Computed values

rev-vdW-DF2 run on an adlayer of CH2CHCH2 on Si-terminated MnP-type RhSi(011) (axes b < a < c), 1.58 nm² cell (remark: not checked against measurements; a forced packing, past saturation) finished: integral formation energy per adsorbate at 8.2 nm⁻², CH4(g)/H2(g) references = 3.54 eV
PBE0-D3(BJ)/SMD//B3LYP-D4 with no outer waters run on formation of [Si(C2H4NO2)(OH)3] and H2O from [Si(OH)4] and C2H5NO2 in aqueous solution, ligand, in any protonation state: acetohydroxamate (remark: not checked against measurements, and ωB97M-V/SMD's mean absolute error on binding constants is 8.1 log units) finished: common logarithm of the reaction equilibrium constant at 25 °C = -2.0
r²SCAN run on amorphous In-Zn mixed oxide with a molar In-to-Zn ratio of 1:2, O atom (neighbours Zn at 2.00 Å (which has 4 O), Zn at 2.04 Å (5 O), In at 2.10 Å (4 O), In at 2.24 Å (6 O); H at 2.29 Å; 2.29 Å from the defect) at an O vacancy holding two H (charge +1; as two H on metals; the missing O was bonded to 2 In and 2 Zn; nearest metals Zn at 1.9 Å, In at 2.1 Å, In at 2.3 Å, Zn at 3.0 Å and Zn at 3.4 Å) (remark: a learned potential made the glass; this form is never the stable one in HSE06) finished: s-orbital spin population in the atom's PAW sphere = 0.005 electrons, p contribution to the atom's net spin in its projector augmented-wave (PAW) sphere = 0.101 electrons
r2SCAN+rVV10//rev-vdW-DF2 run on CH3NCH2 adsorbed on Si-terminated ZrSi2(021) (axes c < a < b) (remark: the same calculation in rev-vdW-DF2 missed its lab check on binding energies) finished: ΔG_ads (harmonic approximation, 200 °C, 10 Pa) = -0.58 eV, ΔG_ads (harmonic approximation, 300 °C, 10 Pa) = -0.29 eV, ΔG_ads (harmonic approximation, 400 °C, 10 Pa) = -0.02 eV
ωB97M-V/SMD//B3LYP-D4 run on water-induced splitting of the Si–N linkage of Si(NH2)3-NH2 (a molecular model of silicon nitride) in aqueous media, +3 explicit H2O, pure H2O, associative (remark: this method missed its lab check) finished: ΔE_elec of the reactant complex vs. separated reactants = -37.9 kJ mol⁻¹, electronic energy of the Si–O bond-forming first transition state with respect to the separated reactants = 27.3 kJ mol⁻¹, ΔE_elec of the first intermediate (adduct) vs. separated reactants = -65.4 kJ mol⁻¹, relative electronic energy of the second intermediate (adduct, separated reactants set to zero) = -70.0 kJ mol⁻¹, ΔE_elec of the Si–N bond-breaking transition state TS2 vs. separated reactants = -50.2 kJ mol⁻¹, product complex (PC) electronic energy relative to infinitely separated reactants = -113.8 kJ mol⁻¹
PBEsol + harmonic transition-state theory on rescaled r2SCAN geometries and vibrations run on an extra H atom in amorphous Ir45Ta55, mean over cells, no tunneling (remark: the same calculation in r2SCAN missed its lab check on diffusion barriers; for H in metallic glasses such barriers are mostly above the measured ones; a learned potential made the glass; may be off by several orders of magnitude) finished: log₁₀[D(25 °C)/(m²/s)] = -22.8, log₁₀[D(100 °C)/(m²/s)] = -19.5, log₁₀[D(400 °C)/(m²/s)] = -13.7
LAK on r2SCAN geometries run on amorphous multicomponent oxide with In, Ga and Zn cations in a mole ratio of 1:3:2, O atom (bonded to 2 Ga and 2 Zn; 2.77 Å from the defect) at an O vacancy holding one H (charge +1; as H on metal; the missing O was bonded to 1 In, 1 Ga and 1 Zn; nearest metals Zn at 1.7 Å, Ga at 2.0 Å, In at 2.6 Å, Ga at 3.1 Å and Ga at 3.2 Å) (remark: such values missed their lab check; a learned potential made the glass) finished: ¹⁷O QCC (C_Q) = -2.00 MHz
rev-vdW-DF2 run on the reaction Rh(CH2CHCH)(CO)2* → Rh(CO)2* + CH2CHCH* on Rh(211) (remark: this method missed its lab check) finished: activation energy from the adsorbed reactant = 0.31 eV
HSE06 run on diamond cubic Si (Fd-3m), Ag on Si's site, charge -1, spin 1, about C3v symmetry, nucleus: Si with 4 Si at 2.36 Å, 5.94 Å from the atom with the most spin, mean of 6 alike (remark: the ground state is unsure; the isotropic part lacks core polarization) finished: ²⁹Si A-tensor principal component of least magnitude = -10.8 MHz, ²⁹Si principal hyperfine coupling constant (intermediate in magnitude) = -11.2 MHz, ²⁹Si principal hyperfine coupling constant of largest magnitude = -17.5 MHz
r²SCAN run on cubic columbium (Im-3m), neutral vacancy (remark: not checked against measurements) finished: formation energy E_f = 2.85 eV [expt.: Nb (bcc, Im-3m): vacancy formation energy 2.65 eV]
DD-PBE0 run on O at an interstitial site in amorphous In-Ga oxide (In:Ga = 1:2 at. ratio), site forming a peroxide in charge state 0, one O bonded to Ga (1.95 Å) and In (2.18 Å), the other to two In (2.14 and 2.15 Å), Fermi level at the CBM, relative to ½O2 (remark: a learned potential made the glass; not checked against measurements, and a related check on crystals missed; one site in one model; includes a lasting rearrangement of the glass) finished: formation energy in charge state -2 = -2.22 eV
HSE06 run on baddeleyite-type hafnium(IV) oxide, interstitial iron atom, charge +3, spin 3/2, about Ci symmetry, nucleus: Hf with 7 O at 2.02 to 2.24 Å and 1 Fe at 2.59 Å, 2.59 Å from the atom with the most spin, mean of 2 alike (remark: hardly checked against measurements for such a metal; the isotropic part lacks core polarization) finished: smallest-magnitude principal value of the ¹⁷⁷Hf hyperfine tensor = -1.87 MHz, ¹⁷⁷Hf A-tensor eigenvalue of intermediate magnitude = -2.12 MHz, ¹⁷⁷Hf A-tensor eigenvalue of largest magnitude = -2.55 MHz
r2SCAN-D4//ωB97X-D3(BJ) run on the gas-phase dissociative electron attachment e⁻ + BBr2(SH) → BBr2 + SH⁻ (remark: not checked against measurements) finished: minimum energy thermochemically required for the reaction at 0 K = 2.05 eV
r2SCAN with HSE06 band edges run on magnesium monoxide, magnesium-site vanadium (remark: such peaks were too low in GaN; this method missed its lab check on levels) finished: emission maximum assuming radiative hole capture by a center of charge 0 = 2.48 eV
LAK on r2SCAN geometries run on amorphous InGaZnO4, O atom (bonded to 1 Ga and 2 Zn at 1.81 to 2.00 Å), defect-free, quenched sample 7 (remark: such values missed their lab check; a learned potential made the glass) finished: ¹⁷O QCC (C_Q) = 3.88 MHz
RPBE ΔSCF on r2SCAN+rVV10 geometries run on clean TiN(100) surface, Mo atom (bonded to 6 F, and to N of the surface) of intact adsorbed MoF6, adsorbed at an areal density of 0.86/nm² (remark: its lab check passed, but had no case like this; its calibration, in a metal, may not carry over; less sure for a transition metal in a compound) finished: Mo 3d5/2 binding energy (referenced to the Fermi level, calibrated to one measured line) = 230.05 eV